Q: What does LDA give for Sc<sub>2</sub>Ag<sub>2</sub>HfZrS<sub>8</sub> in C2/m, monoclinic?
A: The hole eff. mass (directional harmonic avg.) is 0.320 mₑ.

Task: estimate the BEEF-vdW result for ScClI<sub>2</sub> in C2/m, monoclinic.
Answer: hole eff. mass (directional harmonic avg.) 0.856 mₑ

Task: estimate the LDA result for a sheet of ScOI in C2/m, monoclinic (2 ML).
Answer: hole eff. mass (directional harmonic avg.) 0.468 mₑ

Task: estimate the r2SCAN result for ZnHfO<sub>3</sub> in R3c, rhombohedral (remark: doubtful).
Answer: hole eff. mass (directional harmonic avg.) 2.889 mₑ